First-principles data

DFT-r2SCAN run on CuZrHfSc (P4mm, No. 99) (remark: metallic, and in good metals electrons carry most of the heat) finished: Pugh's ratio B/G = 1.97, speed of sound (longitudinal) = 4.39 km s⁻¹, shear wave velocity = 2.42 km s⁻¹, vm = 2.69 km s⁻¹, Debye temperature = 294 K, amorphous limit of the lattice thermal conductivity = 0.69 W/(m·K)
DFT-r2SCAN run on GaIn2Au4Ba (R-3m, No. 166) (remark: metallic, and in good metals electrons carry most of the heat) finished: Pugh's ratio B/G = 6.05, speed of sound (longitudinal) = 2.60 km s⁻¹, shear wave velocity = 0.96 km s⁻¹, vm = 1.09 km s⁻¹, Debye temperature = 113 K, amorphous limit of the lattice thermal conductivity = 0.31 W/(m·K)
DFT-r2SCAN run on Nb5Ta7 (Cmmm, No. 65) (remark: metallic, and in good metals electrons carry most of the heat) finished: Pugh's ratio B/G = 4.37, speed of sound (longitudinal) = 4.33 km s⁻¹, shear wave velocity = 1.81 km s⁻¹, vm = 2.05 km s⁻¹, Debye temperature = 233 K, amorphous limit of the lattice thermal conductivity = 0.64 W/(m·K)
r²SCAN+U run on FeNiMgLaO6 (Pc, No. 7) finished: Pugh's ratio B/G = 2.14, speed of sound (longitudinal) = 6.90 km s⁻¹, shear wave velocity = 3.70 km s⁻¹, vm = 4.13 km s⁻¹, Debye temperature = 559 K, amorphous limit of the lattice thermal conductivity = 1.6 W/(m·K)